First-principles data

Formula & Symmetry & Functional & Result \\
\hline
Bi25FeO39 & R3 & r2SCAN+U & electron density-of-states effective mass 1.3 m_e; electron effective density of states (Nc) at room temperature 3.6e+19 per cm³; gap to the next-higher conduction band in the same spin channel 0.00 eV; energy distance to the bottom of the conduction band of opposite spin 0.03 eV; effective mass of holes 6.6 m_e; hole DOS effective mass 3.7 m_e \\
KSbO3-type KBiO$_{3}$ & - & r2SCAN & electron density-of-states effective mass 0.41 m_e; electron effective density of states (Nc) at room temperature 6.5e+18 per cm³; energy difference between the first and second conduction bands 1.14 eV; effective mass of holes 7.7 m_e; hole DOS effective mass 4.6 m_e; valence-band effective DOS at room temperature 2.5e+20 per cm³ \\
Nd$_{6}$CdSi$_{2}$S$_{14}$ & P3 & r2SCAN & electron density-of-states effective mass 1.4 m_e; electron effective density of states (Nc) at room temperature 4.3e+19 per cm³; energy difference between the first and second conduction bands 0.50 eV; effective mass of holes 2.6 m_e; hole DOS effective mass 4.9 m_e; valence-band effective DOS at room temperature 2.7e+20 per cm³ \\
NaBiMoO$_{4}$(SO$_{4}$) & I$\bar{4}$ & r2SCAN & electron density-of-states effective mass 1.6 m_e; electron effective density of states (Nc) at room temperature 5e+19 per cm³; energy difference between the first and second conduction bands 0.43 eV; effective mass of holes 1.6 m_e; hole DOS effective mass 3.9 m_e; valence-band effective DOS at room temperature 2e+20 per cm³ \\
MnFeTe$_{2}$ & P$\bar{4}$m2 & r2SCAN+rVV10 & electron density-of-states effective mass 5.4 m_e; electron effective density of states (Nc) at room temperature 3.1e+20 per cm³; gap to the next-higher conduction band in the same spin channel 0.01 eV; effective mass of holes 3.0 m_e; hole DOS effective mass 6.9 m_e; valence-band effective DOS at room temperature 4.5e+20 per cm³ \\
Li6ZnO4 & P42/nmc & r2SCAN & electron density-of-states effective mass 0.61 m_e; electron effective density of states (Nc) at room temperature 1.2e+19 per cm³; energy difference between the first and second conduction bands 1.20 eV; effective mass of holes 3.5 m_e; hole DOS effective mass 3.9 m_e; valence-band effective DOS at room temperature 2e+20 per cm³ \\
Y$_{8}$Cu$_{7}$MgO$_{20}$ & P1 & r2SCAN & electron density-of-states effective mass 6.9 m_e; electron effective density of states (Nc) at room temperature 4.6e+20 per cm³; gap to the next-higher conduction band in the same spin channel 0.30 eV; energy distance to the bottom of the conduction band of opposite spin 0.32 eV; effective mass of holes 13 m_e; hole DOS effective mass 7.2 m_e \\
YAsO$_{3}$ & R3m & r2SCAN & electron density-of-states effective mass 1.9 m_e; electron effective density of states (Nc) at room temperature 6.6e+19 per cm³; energy difference between the first and second conduction bands 1.41 eV; effective mass of holes 5.3 m_e; hole DOS effective mass 16 m_e; valence-band effective DOS at room temperature 1.6e+21 per cm³ \\
Pb$_{8}$Zr$_{5}$Ti$_{3}$O$_{24}$ & Pm & r2SCAN & electron density-of-states effective mass 5.0 m_e; electron effective density of states (Nc) at room temperature 2.8e+20 per cm³; energy difference between the first and second conduction bands 0.09 eV; effective mass of holes 0.69 m_e; hole DOS effective mass 0.74 m_e; valence-band effective DOS at room temperature 1.6e+19 per cm³ \\
C$_{12}$H$_{12}$Cu$_{2}$O$_{4}$S$_{4}$ & P2$_{1}$/c & r2SCAN+rVV10 & electron density-of-states effective mass 5.8 m_e; electron effective density of states (Nc) at room temperature 3.5e+20 per cm³; energy difference between the first and second conduction bands 0.00 eV; effective mass of holes 25 m_e; hole DOS effective mass 15 m_e; valence-band effective DOS at room temperature 1.4e+21 per cm³ \\
Na$_{2}$CmF$_{6}$ & P$\bar{3}$ & r2SCAN & electron density-of-states effective mass 4.4 m_e; electron effective density of states (Nc) at room temperature 2.3e+20 per cm³; gap to the next-higher conduction band in the same spin channel 0.07 eV; energy distance to the bottom of the conduction band of opposite spin 3.07 eV; effective mass of holes 8.8 m_e; hole DOS effective mass 6.3 m_e \\
Na2Sm2PaS6 & C2/m & r2SCAN+rVV10 & electron density-of-states effective mass 1.1 m_e; electron effective density of states (Nc) at room temperature 2.9e+19 per cm³; gap to the next-higher conduction band in the same spin channel 0.15 eV; energy distance to the bottom of the conduction band of opposite spin 0.09 eV; effective mass of holes 25 m_e; hole DOS effective mass 9.2 m_e \\
Cu$_{3}$InTiSe$_{4}$ & P2$_{1}$/m & r2SCAN & electron density-of-states effective mass 2.6 m_e; electron effective density of states (Nc) at room temperature 1.1e+20 per cm³; energy difference between the first and second conduction bands 0.02 eV; effective mass of holes 0.90 m_e; hole DOS effective mass 1.9 m_e; valence-band effective DOS at room temperature 6.5e+19 per cm³ \\
Mn$_{3}$Pa$_{2}$O$_{8}$ & C2/m & r2SCAN+U & electron density-of-states effective mass 3.9 m_e; electron effective density of states (Nc) at room temperature 2e+20 per cm³; gap to the next-higher conduction band in the same spin channel 0.07 eV; effective mass of holes 10 m_e; hole DOS effective mass 9.3 m_e; valence-band effective DOS at room temperature 7.1e+20 per cm³ \\
NH$_{4}$InBr$_{4}$ & I4$_{1}$/a & r2SCAN+rVV10 & electron density-of-states effective mass 0.48 m_e; electron effective density of states (Nc) at room temperature 8.4e+18 per cm³; energy difference between the first and second conduction bands 0.90 eV; effective mass of holes 5.1 m_e; hole DOS effective mass 9.3 m_e; valence-band effective DOS at room temperature 7.1e+20 per cm³ \\
DyErY$_{2}$N$_{4}$ & P2/m & r2SCAN & electron density-of-states effective mass 0.59 m_e; electron effective density of states (Nc) at room temperature 1.1e+19 per cm³; energy difference between the first and second conduction bands 0.00 eV; effective mass of holes 0.51 m_e; hole DOS effective mass 1.2 m_e; valence-band effective DOS at room temperature 3.3e+19 per cm³ \\
K$_{2}$FeP$_{2}$S$_{6}$ & P2$_{1}$/c & r2SCAN & electron density-of-states effective mass 12 m_e; electron effective density of states (Nc) at room temperature 1e+21 per cm³; gap to the next-higher conduction band in the same spin channel 0.00 eV; hole DOS effective mass 21 m_e; valence-band effective DOS at room temperature 2.5e+21 per cm³; energy separation to the next valence band of the same spin 0.00 eV \\
Ra$_{2}$PbTeO$_{6}$ & Fm$\bar{3}$m & r2SCAN & electron density-of-states effective mass 0.94 m_e; electron effective density of states (Nc) at room temperature 2.3e+19 per cm³; energy difference between the first and second conduction bands 2.84 eV; effective mass of holes 0.67 m_e; hole DOS effective mass 2.4 m_e; valence-band effective DOS at room temperature 9.2e+19 per cm³ \\
C14H12O4 & P-1 & r2SCAN+rVV10 & electron density-of-states effective mass 3.8 m_e; electron effective density of states (Nc) at room temperature 1.9e+20 per cm³; energy difference between the first and second conduction bands 0.12 eV; effective mass of holes 7.1 m_e; hole DOS effective mass 8.5 m_e; valence-band effective DOS at room temperature 6.2e+20 per cm³ \\
NaSeO$_{2}$Br & P2$_{1}$/m & r2SCAN & electron density-of-states effective mass 2.6 m_e; electron effective density of states (Nc) at room temperature 1.1e+20 per cm³; energy difference between the first and second conduction bands 1.53 eV; effective mass of holes 1.8 m_e; hole DOS effective mass 3.7 m_e; valence-band effective DOS at room temperature 1.8e+20 per cm³ \\
HoAgSe2 & P212121 & r2SCAN & electron density-of-states effective mass 1.6 m_e; electron effective density of states (Nc) at room temperature 4.9e+19 per cm³; energy difference between the first and second conduction bands 0.00 eV; effective mass of holes 0.60 m_e; hole DOS effective mass 0.60 m_e; valence-band effective DOS at room temperature 1.2e+19 per cm³ \\
Na$_{3}$In$_{3}$GeO$_{8}$ & R$\bar{3}$m & r2SCAN & electron density-of-states effective mass 0.33 m_e; electron effective density of states (Nc) at room temperature 4.8e+18 per cm³; energy difference between the first and second conduction bands 3.44 eV; effective mass of holes 3.2 m_e; hole DOS effective mass 7.6 m_e; valence-band effective DOS at room temperature 5.2e+20 per cm³ \\
Tl$_{2}$Ti$_{2}$O$_{5}$ & C2/m & r2SCAN & electron density-of-states effective mass 0.89 m_e; electron effective density of states (Nc) at room temperature 2.1e+19 per cm³; energy difference between the first and second conduction bands 0.78 eV; effective mass of holes 1.9 m_e; hole DOS effective mass 5.3 m_e; valence-band effective DOS at room temperature 3.1e+20 per cm³ \\
AgCoSe$_{2}$ & R3m & r2SCAN & electron density-of-states effective mass 1.2 m_e; electron effective density of states (Nc) at room temperature 3.3e+19 per cm³; energy difference between the first and second conduction bands 1.41 eV; effective mass of holes 1.4 m_e; hole DOS effective mass 2.3 m_e; valence-band effective DOS at room temperature 8.5e+19 per cm³ \\